{"formula": "wolframite-type InVO4", "sg": "P2/c", "case": "Ti substituting for In, 1 in 4", "xc": "r2SCAN", "M_tot per cell [μB]": 1, "largest single-site spin moment (m_max) [μB]": 0.686}
{"formula": "Ba2LaNbO6", "sg": "C2/m", "case": "In atom occupying a Nb lattice site, 1 in 4", "xc": "vdW-DF-C09", "M_tot per cell [μB]": 1.992, "largest single-site spin moment (m_max) [μB]": 0.197}
{"formula": "CsKCl2F2", "sg": "I4mm", "case": "neutral Cs vacancy defect, 30-atom cell", "xc": "r2SCAN+D4", "M_tot per cell [μB]": 1, "largest single-site spin moment (m_max) [μB]": 0.118}
{"formula": "CsMgH3", "sg": "R-3m", "case": "Na substituting for Mg (site 1 of 2), 8.33% Na", "xc": "SOGGA11", "remark": "doubtful", "M_tot per cell [μB]": 0.193, "largest single-site spin moment (m_max) [μB]": 0.004}
{"formula": "HfVO4", "sg": "C2/m", "case": "P atom occupying an O lattice site (site 1 of 4), 1 in 24", "xc": "vdW-DF2", "M_tot per cell [μB]": 5, "largest single-site spin moment (m_max) [μB]": 0.957}
{"formula": "K3TeH", "sg": "Pm-3m", "case": "Bi substituting for Te, 1 in 8", "xc": "TASK", "M_tot per cell [μB]": 0.990}
{"formula": "quicklime (CaO)", "case": "Sc atom occupying a Ca lattice site, 12.5% Sc", "xc": "TASK", "remark": "doubtful", "M_tot per cell [μB]": 0.472, "largest single-site spin moment (m_max) [μB]": 0.242}
{"formula": "Ti3VTe8", "sg": "R-3m", "case": "neutral Ti vacancy defect, 24-atom cell", "xc": "HSE06+D3(BJ)", "M_tot per cell [μB]": 3.015, "largest single-site spin moment (m_max) [μB]": 1.931}